DFT results

At the MACE-MPA-0 (machine-learned potential) level, TiRuO3 (R-3) (remark: doubtful: it relaxed to a cell whose proportions differ from the given one's by over 8%; without LO-TO splitting) shows a top zone-centre optical mode of 548 1/cm.

According to DFT (PBEsol), LiAlSi2O6 (C222) (remark: without LO-TO splitting) has a top zone-centre optical mode of 1149 1/cm.

According to MACE-MPA-0 (machine-learned potential), WPd4 (I4/mmm) (remark: without LO-TO splitting) has a top zone-centre optical mode of 201 1/cm.

According to r2SCAN meta-GGA, ZnCdHg2SeTe3 (Pmm2) (remark: without LO-TO splitting) has a top zone-centre optical mode of 175 1/cm.